Crystal, Symmetry, System, Method, Remark, Energy of formation [eV]
ordered Bi2Se1.5Te1.5, Pm, "neutral vacant selenium site (site 6 of 6), 40-atom host supercell, chemical potentials taken from the elemental phases", PBE+D3, doubtful: it includes the strain energy of another functional's geometry, 1.61
SrAg2 intermetallic, Imma, "neutral vacant silver site, 24-atom cell, Ag-rich growth conditions", DFT (PBE), -, 0.73
tantalum tungsten molybdenum phosphide TaWMo2P4, Amm2, "neutral vacant molybdenum site (site 1 of 2), 24-atom host supercell, chemical potentials taken from the elemental phases", DFT (PBEsol), -, 2.34
barium zinc tungstate (Ba2ZnWO6), Fm-3m, "neutral vacant barium site, 40-atom host supercell, chemical potentials taken from the elemental phases", DFT (PBEsol), -, 9.17
ordered In0.5Ga0.5S, -, "neutral vacant indium site in a sheet, 36-atom host supercell, chemical potentials taken from the elemental phases", MACE-MPA-0 (machine-learned potential), -, 2.47
tantalum tungsten nitride TaW2N3, R32, "neutral vacant tantalum site, 24-atom host supercell, chemical potentials taken from the elemental phases", r2SCAN meta-GGA, -, -0.52
tungsten(IV) sulfide (WS2), P63/mmc, "neutral vacant tungsten site, 24-atom cell, W-rich growth conditions", PBE+D3(BJ), -, 6.45
SnPbBr2I2, R3m, "neutral bromine-on-iodine antisite defect (next to 3 Sn), 24-atom host supercell, chemical potentials taken from the elemental phases", MACE-MPA-0 (machine-learned potential), doubtful: it includes the strain energy of another functional's geometry, -0.45
KCu3O2, R-3m, "neutral O vacancy, 24-atom cell, from the pure elements", PBE+D4, doubtful: it includes the strain energy of another functional's geometry, 2.79
Cd3S2Se, P3m1, "neutral interstitial cadmium, 36-atom host supercell, chemical potentials taken from the elemental phases", DFT-LDA, doubtful: it includes the strain energy of another functional's geometry, 1.27
Fe4Co intermetallic, I4/m, "neutral oxygen interstitial, 25-atom cell, Co-rich growth conditions", revPBE, doubtful: it includes the strain energy of another functional's geometry, 0.39
Na2Au intermetallic, I4/mcm, "neutral vacant sodium site, 24-atom cell, Na-rich growth conditions", DFT (PBEsol), -, 0.75